Calculated properties

A slab cut parallel to the (10-11) plane of AlP3 (roughly 10 Å in thickness, outermost Al sites occupied by In) was studied in LDA, where its electron affinity equals 4.24 eV.
Within HSE, the (100) surface of YFeB (space group P4/nmm) (12.3 Å film) is found to have a density of states within about 0.2 eV of the Fermi level of 0.380 states/eV per atom, a spin polarisation near the Fermi level of 12.25 % and a largest spin moment on one atom of 2.529 μB.
Within GGA-PBEsol, CaCu2In (space group Pmma, orthorhombic) is found to have a bulk modulus of 67 GPa.
Within HSEsol, the (100) Sr2ScO3Cl surface (space group P4/nmm, tetragonal) (film 10.2 angstroms in thickness) is found to have an ionization potential of 5.32 eV.